MgZn4S4Te (space group No. 160)
functional: DFT (PBEsol)
remark: without LO-TO splitting
highest phonon wavenumber at q = 0 (without LO–TO splitting): 374 cm^-1

VIrGe (space group No. 216)
functional: PET-OMat-S (machine-learned potential)
remark: without LO-TO splitting
highest phonon wavenumber at q = 0 (without LO–TO splitting): 226 cm^-1

MgHgGe2As3P (space group P1)
functional: DFT (PBEsol)
remark: without LO-TO splitting
highest phonon wavenumber at q = 0 (without LO–TO splitting): 360 cm^-1

NiTe5 (space group Cmmm), at 1.5 GPa
functional: rVV10
remark: without LO-TO splitting
highest phonon wavenumber at q = 0 (without LO–TO splitting): 194 cm^-1

BaSb2O6 (space group No. 123), +2% biaxial strain parallel to (001), zero out-of-plane strain
functional: r2SCAN meta-GGA
remark: without LO-TO splitting
highest phonon wavenumber at q = 0 (without LO–TO splitting): 870 cm^-1

Si5Ge (space group No. 156)
functional: HSE06 hybrid DFT
remark: without LO-TO splitting
highest phonon wavenumber at q = 0 (without LO–TO splitting): 516 cm^-1

FeNi2Te4 (space group No. 12), at 10 GPa
functional: PET-OMat-S (machine-learned potential)
remark: without LO-TO splitting
highest phonon wavenumber at q = 0 (without LO–TO splitting): 248 cm^-1

Ba2LaTaO6 (space group No. 12)
functional: r2SCAN meta-GGA
remark: without LO-TO splitting
highest phonon wavenumber at q = 0 (without LO–TO splitting): 784 cm^-1

SrPt5 (space group P6/mmm), +2.4% biaxial strain in the (10-10) plane, other dimensions held
functional: r2SCAN meta-GGA
remark: without LO-TO splitting
highest phonon wavenumber at q = 0 (without LO–TO splitting): 188 cm^-1

Ba2PdH4 (space group No. 139)
functional: r2SCAN meta-GGA
remark: without LO-TO splitting
highest phonon wavenumber at q = 0 (without LO–TO splitting): 1764 cm^-1

CaAu2Si2 (space group No. 139), in the CaAu2Ge2 lattice
functional: DFT (PBEsol)
remark: without LO-TO splitting
highest phonon wavenumber at q = 0 (without LO–TO splitting): 359 cm^-1

PbCd2ZnSe4 (space group Pm), +2.4% biaxial strain in the (001) plane
functional: DFT (PBEsol)
remark: without LO-TO splitting
highest phonon wavenumber at q = 0 (without LO–TO splitting): 214 cm^-1

MgZn3Se3Te (space group P3m1), +0.5% biaxial strain in the (11-20) plane
functional: HSE06 hybrid DFT
remark: without LO-TO splitting
highest phonon wavenumber at q = 0 (without LO–TO splitting): 301 cm^-1

HfNi4Au (space group F-43m)
functional: MACE-MPA-0 (machine-learned potential)
remark: without LO-TO splitting
highest phonon wavenumber at q = 0 (without LO–TO splitting): 314 cm^-1

Ba2N2Br (space group No. 15)
functional: r2SCAN meta-GGA
remark: without LO-TO splitting
highest phonon wavenumber at q = 0 (without LO–TO splitting): 1288 cm^-1

LaLu4AgS8 (space group R3m)
functional: PET-OMat-S (machine-learned potential)
remark: without LO-TO splitting
highest phonon wavenumber at q = 0 (without LO–TO splitting): 337 cm^-1